Computed values

ωB97M-V//ωB97X-D3(BJ) predicts that the reactant complex of the gas-phase protolysis InF3 + HCOOH → In(HCOO)F2 + HF (singlet) (remark: not checked against measurements) has an enthalpy minus the summed enthalpies of the isolated reactants, all at 298 K of -143.2 kJ/mol.

optB86b-vdW gives a bilayer of PtSSe (S-Pt-Se from the bottom) on H-MoTe2 in AbA AbC stacking (stacking sequence read from the bottom up, capital letters denote anions, lattice-matched by strain) (remark: not checked against measurements) a potential step ΔV (upper minus lower vacuum) of 507.4 mV.

RPBE//r2SCAN+rVV10 gives aniline adsorbed on clean (110) surface of copper (cell footprint 1.08 nm²) (remark: not checked against measurements) an adsorption energy for molecular (undissociated) adsorption, negative if favourable of 0.38 eV.

r2SCAN+rVV10 gives a shorted capacitor of polar (Pca21) Hf0.5Zr0.5O2 (001) between Ti-ended TiB2(0001) electrodes (8 cation planes thick, ordered alloy, AlB2-type TiB2 strained to fit the film, abrupt single-domain model, polarization counted from cubic fluorite) (remark: not checked against measurements) an out-of-plane strain at the film center relative to bulk with the same in-plane lattice parameters of 0.2 % and a bulk value of the average out-of-plane cation–anion polar shift of 0.29 Å.

DFT-r2SCAN predicts that Sb on Si's site in Si2CN4 [Aea2] has a nearest-neighbor Sb-N distance (charge state +1) of 1.95 Å, a Sb dopant offset from the lattice site at q = +1 of 0.20 Å, a nearest-neighbor Sb-N distance (charge state 0) of 2.02 Å, a Sb dopant offset from the lattice site at q = 0 of 0.52 Å, a nearest-neighbor Sb-N distance (charge state -1) of 2.09 Å and a Sb dopant offset from the lattice site at q = -1 of 0.69 Å.

optB88-vdW//rev-vdW-DF2 gives the reaction SiF2I* → SiF2* + I* on Si-terminated hexagonal MoSi2(10-11) (remark: the same calculation in rev-vdW-DF2 missed its lab check; the surface itself rearranges) an activation energy (E_a) relative to the adsorbed reactant state of 0.31 eV.

r2SCAN+rVV10 gives Ca-doped polar orthorhombic HfO2 (Pca2₁) with Ca on 3.12% of cation sites and charge-compensating vacancies on 1.56% of O sites ((111) film, +2% biaxial strain, one Hf31CaO63 SQS) (remark: not checked against measurements) a lattice constant a of 5.282 Å, a b lattice parameter of 5.065 Å and a cell length c of 5.094 Å.

HSE06 ΔSCF on r2SCAN geometries gives a Ga atom (with a share of the trapped electrons; neighbours O at 1.87, 1.87 and 1.97 Å; nearest metal Ga at 2.45 Å; 1.27 Å from the defect) at an O vacancy (charge 0; the missing O was bonded to 3 Ga; nearest metals Ga at 1.3 Å, Ga at 1.7 Å, Ga at 3.0 Å, Ga at 3.2 Å and Ga at 3.3 Å) in amorphous Ga2O3 (remark: not checked against measurements; a learned potential made the glass; includes a lasting rearrangement of the glass) a Ga 2p core-level binding energy shift relative to the Ga average in the defect-free film of -0.03 eV.

r2SCAN ΔSCF on r2SCAN+rVV10 geometries gives a Si atom (in Cl2HSi; bonded to H and 2 Cl, and to O of the surface) of reacted SiHCl3 (split into Cl2HSi (on O) and Cl (on Mo)) on O(2×1)/Mo(110) with threefold-hollow adsorption at θ_O = 0.5 (adsorbed at an areal density of 0.89/nm²) (remark: not checked against measurements; other products may be lower) a work-function-corrected Si 2p3/2 binding-energy shift (φ of the adsorbate-free surface added) relative to Si coordinated by H and 3 Cl in the free SiHCl3 molecule of -1.60 eV, an initial-state part of the Si 2p3/2 shift (relative to Si bonded to H and 3 Cl in gaseous SiHCl3, after adding the adsorbate-free surface's work function) of 0.27 eV and a final-state (screening) part of the Si 2p3/2 shift (relative to Si bonded to H and 3 Cl in gaseous SiHCl3, after adding the adsorbate-free surface's work function) of -1.87 eV.

PBE0-D3(BJ)//ωB97X-D3(BJ) gives the gas-phase ion-pair formation e⁻ + RhMeCl2 → RhCl2⁻ + CH3⁺ + e⁻ (remark: not checked against measurements; a ground state's spin is unsure) a 0 K thermochemical threshold energy of 8.76 eV.

RPBE on r2SCAN geometries gives Pt migration by the vacancy mechanism in TiSi2 [Fddd] (on Si's site, paired with a vacancy of Si, axes a < b < c, rich limits set by the pure elements or spontaneous vacancies, ignoring other compounds) (remark: the same calculation in r2SCAN missed its lab check; an upper bound; diffusion in real samples may be far faster) a diffusion activation energy at the equilibrium vacancy concentration under Ti-rich conditions of 1.80 eV and a diffusion activation energy at the equilibrium vacancy concentration under Si-rich conditions of 2.58 eV.

r2SCAN+rVV10 predicts that layered hexagonal (held flat) GaN with B on 4.17% of the cation sites (clamped to the wurtzite phase's (0001) plane at -2% biaxial strain, one quasi-random Ga46B2N48 cell) (remark: not checked against measurements) has a relative energy (wurtzite film = 0) of 629.4 meV per formula unit.

r2SCAN molecular dynamics gives one impact of a neutral 25 eV Ar atom on chlorinated monoclinic HfO2(-111), with 2.3 terminal Cl and 6.9 bridging Cl per nm² (incident along the normal, on a line that passes 0.48 Å from Cl 1.1 Å above the top and 1.72 Å from Hf 0.6 Å below the top, slab at 0 K) (remark: not checked against measurements; one trajectory, not a mean) an Ar kinetic energy after reflection of 1.69 eV, a retained energy fraction of reflected Ar of 6.8 %, a θ_f (scattered Ar, from normal) of 11 ° and a scattering angle of reflected Ar relative to the incident direction of 169 °.

DFT-r2SCAN gives a freestanding nanowire (growth direction [110], diameter 0.49 nm) of ruthenium aluminide [Pm-3m, cubic] (6 atoms/cell, cell formula Al3Ru3, 300 K, I ∥ wire axis) (remark: not checked against measurements; partly reconstructed from the ideal cut; magnetic here, unlike the bulk, perhaps spuriously; functionals differ widely on its moments; its moments gain little, and may vanish with more k-points) a ballistic conductance of 1.20 G₀, a G_ballistic/A of 0.492 ×10¹⁵ S/m², a conductance per unit cross section relative to bulk in the ballistic limit of 0.361, a conductivity ratio σ/σ_bulk assuming equal, constant relaxation times of 0.234 and a percentage of ballistic conductance carried by majority-spin electrons of 42 %.

ωB97M-V//ωB97X-D3(BJ) gives the reaction AsOCl3(g) → AsOCl2(g) + Cl(g) (remark: not checked against measurements) a ΔE_diss(0 K) of 2.81 eV.

RPBE on rescaled rev-vdW-DF2 geometries gives I substituting for one Si atom at a depth of 4.2 Å in Si-terminated RhSi(011) (MnP structure) (axis convention b < a < c) (remark: the same calculation in rev-vdW-DF2 missed its lab check on pure metals; a whole plane shifted sideways, so it may depend on the slab's size) a substitution energy of I for Si (I referenced to gas-phase HI minus ½ H2, Si to solid Si) of 3.49 eV.